| Compound | Case | Method | Remark | Result |
|---|---|---|---|---|
| H interstitial in 3:1:2 (In:W:Zn) amorphous In-W-Zn oxide | realization no. 6 of the 155-atom cell | r²SCAN | a learned potential made the glass; not checked against measurements | mean energy over all O sites, relative to the most stable form found (charge +1) 0.70 eV; standard deviation of the energy over all O sites (charge +1) 0.38 eV |
| oxygen vacancy in amorphous In–Zn–O (In:Zn = 1:1) | realization no. 3 of the 162-atom cell | r²SCAN | a learned potential made the glass; not checked against measurements | mean energy over all O sites, relative to the most stable form found (charge +2, each only locally relaxed) 1.34 eV |